DFT results

With r2SCAN, of the electrons alone, at long wavelengths, we obtain for Cs3SbS3 (P213) a Δn of 0.000 and a refraction index of 1.892.
With PBE0, of the electrons alone, at long wavelengths, we obtain for SrLu2O4 (strontium lutetium oxide) (#63) a Δn of 0.071 and a refraction index of 1.920.
With r2SCANh, of the electrons alone, at long wavelengths, we obtain for chalcopyrite MgSiAs2 a Δn of 0.064 and a refraction index of 2.873.